DFT results

DFT-LDA run on barium oxide (space group P6₃/mmc, no. 194), from an initial WZ structure finished: energy relative to the rock-salt phase = 46.84 meV atom⁻¹